First-principles data

| Formula | Space group | Functional | Remark | Result | measured |
|---|---|---|---|---|---|
| CaLaAlSn | Amm2 | DFT (PBEsol) | - | frequency of the lowest Γ-point optical mode (negative values denote imaginary frequencies) 106.2 cm-1 | - |
| Cl1 Na1 O4 | P4$_2$/nmc, #137 | DFT (PBEsol) | - | frequency of the lowest Γ-point optical mode (negative values denote imaginary frequencies) -83.98 cm-1; average high-frequency dielectric constant 2.203; static refractive index n(0) averaged over directions 1.484; linear birefringence (e-ray index minus o-ray index) 0.002 | Cl1 Na1 O4 (Cmcm): size of the birefringence 0.012; Cl1 Na1 O4 (orthorhombic, Cmcm): refractive index 1.4617 (at 589 nm) |
| Ni8AuAgSn2 | P3m1 | MACE-MPA-0 (machine-learned potential) | - | frequency of the lowest Γ-point optical mode (negative values denote imaginary frequencies) 34.84 cm-1 | - |
| ordered AlP$_{0.5}$As$_{0.5}$ | P-4m2, #115 | r2SCAN meta-GGA | - | frequency of the lowest Γ-point optical mode (negative values denote imaginary frequencies) 131.0 cm-1 | - |
| Nb1 Si4 Ti1 Zr2 | Pm, #6 | MACE-MPA-0 (machine-learned potential) | - | frequency of the lowest Γ-point optical mode (negative values denote imaginary frequencies) 126.0 cm-1 | - |
| MoCo7 | P-6m2 | DFT (PBEsol) | - | frequency of the lowest Γ-point optical mode (negative values denote imaginary frequencies) 134.9 cm-1 | - |
| SmIrAl6 | P4/mmm | SevenNet-0 (machine-learned potential) | not the ground state | frequency of the lowest Γ-point optical mode (negative values denote imaginary frequencies) 40.55 cm-1 | - |
| Zr3Ge2SiN8 | R3m | SevenNet-0 (machine-learned potential) | - | frequency of the lowest Γ-point optical mode (negative values denote imaginary frequencies) 33.61 cm-1 | - |
| Cd6 Se5 Te1 | P-3m1, #164 | PET-OMAD-S (machine-learned potential) | - | frequency of the lowest Γ-point optical mode (negative values denote imaginary frequencies) 33.54 cm-1 | - |
| Ag2 Se3 Si1 | Cc, #9 | PET-OMat-S+D3(BJ) (machine-learned potential) | - | frequency of the lowest Γ-point optical mode (negative values denote imaginary frequencies) 36.63 cm-1 | - |
| Hf2 Lu1 Nb1 O8 | I-4m2, #119 | MACE-MPA-0+D3(BJ) (machine-learned potential) | - | frequency of the lowest Γ-point optical mode (negative values denote imaginary frequencies) -117.0 cm-1 | - |
| ordered TiIn$_{0.8}$Al$_{0.2}$ | P4/mmm, #123 | MACE-MPA-0 (machine-learned potential) | - | frequency of the lowest Γ-point optical mode (negative values denote imaginary frequencies) 50.76 cm-1 | - |